Calculated properties

Crystal & Case & Method & Remark & Result \\
\hline
alpha-cristobalite SiO$_2$ (101) surface carrying 4.9 × 10¹⁴ single silanols/cm² & band of the skeletal bend at C bonded to O and Ru (mixed with the skeletal bend at Ru bonded to six C and O; the highest in wavenumber of 3 such; 2 modes per cell) at the reacting site after the step Ru(chd)(CO)3 → Ru(chd)(CO)2* + CO (chd = 1,3-cyclohexadiene), 1.6 nm² cell & r²SCAN+rVV10 & such values missed their lab check in r2SCAN+rVV10; the product may have lower forms & harmonic vibrational frequency of the band's lowest mode 572 cm⁻¹; max. harmonic freq. in the band 583 cm⁻¹ \\
hydroxylated α-Al$_2$O$_3$(0001) with a bridging OH density of 15.3 nm⁻² & band of the umbrella of CH3 bonded to Si (3 modes per cell) at the reacting site before the step O-SiMe3* + ZnEt2 → O-ZnEt* + SiMe3Et (earlier: SiMe3(NMe2) binds at O-H and loses NMe2 as HNMe2), 1.4 nm² cell & r²SCAN+rVV10 & such values missed their lab check in r2SCAN+rVV10 & harmonic vibrational frequency of the band's lowest mode 1238 cm⁻¹; max. harmonic freq. in the band 1257 cm⁻¹; harmonic frequency ω seen with the IR field perpendicular to the surface plane 1256 cm⁻¹; ν̃_harm for in-plane polarised light 1243 cm⁻¹ \\
fully passivated Si(100)-2×1 with one OH on each dimer atom along one side of the row and one H on each along the other & band of the bend of OH bonded to Si (mixed with the Si-O stretch of OH bonded to Si; 3 modes per cell) at the reacting site before the step O-H* + HfCl4 → O-HfCl3* + HCl, 1.2 nm² cell & r²SCAN+rVV10 & - & harmonic vibrational frequency of the band's lowest mode 892 cm⁻¹; max. harmonic freq. in the band 911 cm⁻¹ \\
pristine Au(111) & band of the symmetric C-H stretch of CH3 bonded to N (2 modes per cell) at the reacting site after the step SiMe3(NMe2) → SiMe3* + NMe2*, 1.2 nm² cell & r²SCAN+rVV10 & such values missed their lab check in r2SCAN+rVV10; the real surface's full reconstruction is left out; the product may have lower forms & harmonic vibrational frequency of the band's lowest mode 2925 cm⁻¹; max. harmonic freq. in the band 2932 cm⁻¹ \\
amorphous InGaZnO4 with 6.9 OH per nm² & band of the symmetric C-H stretch of CH3 bonded to C (3 modes per cell) at the reacting site before the step O-SiH2(NHtBu)* + H2O → O-SiH2(OH)* + tBuNH2 (earlier: SiH2(NHtBu)2 binds at O-H and loses NHtBu as tBuNH2), 1.2 nm² cell & r²SCAN+rVV10 & such values missed their lab check in r2SCAN+rVV10; one small patch, and a learned potential made the glass & harmonic vibrational frequency of the band's lowest mode 2981 cm⁻¹; max. harmonic freq. in the band 3021 cm⁻¹; harmonic frequency ω seen with the IR field perpendicular to the surface plane 3014 cm⁻¹; ν̃_harm for in-plane polarised light 2989 cm⁻¹ \\
Ru(0001), with a quarter layer of O in hcp hollows (2×2) & band of the rock of CH3 bonded to Pt (6 modes per cell) at the reacting site after the step Pt(MeCp)Me3 → C9H15Pt* + H* (Pt(MeCp)Me3 dissociates at a C-H bond of the ring's methyl), 1.0 nm² cell & r²SCAN+rVV10 & such values missed their lab check in r2SCAN+rVV10; the product may have lower forms & harmonic vibrational frequency of the band's lowest mode 830 cm⁻¹; max. harmonic freq. in the band 879 cm⁻¹ \\